DFT results

CoFe3 [#166] by r²SCAN + SOC => MCA constant -0.10 MJ/m³, anisotropy energy E_ani -0.0073 meV per magnetic atom
glassy GaSbSe (atomic ratio Ga:Sb:Se = 7:17:76) by r2SCAN => static relative permittivity 15.421